Simulation summary

Formula  Case  Theory  Remark  Result
amorphous indium gallium zinc oxide with an atomic ratio of In:Ga:Zn = 3:1:1  metal with a share of the trapped electrons at interstitial H (charge -1; with two electrons trapped on metals)  r2SCAN ΔSCF  not checked against measurements; a learned potential made the glass; most sites may ionize in a larger cell; some sites aren't minima in HSE06; some sites include a lasting rearrangement of the glass; most sites are probably less stable than at charge +1  Zn 2p ΔBE spread (1σ over the 8 selected sites that are Zn) 0.20 eV
amorphous indium gallium zinc oxide with an atomic ratio of In:Ga:Zn = 3:1:2  metal atom (of those within 4 Å) whose 1s level changes most at interstitial H (charge +1)  HSE06 ΔSCF on r2SCAN geometries  not checked against measurements; a learned potential made the glass; some sites include a lasting rearrangement of the glass  Zn 2p ΔBE spread (1σ over the 11 selected sites that are Zn) 0.35 eV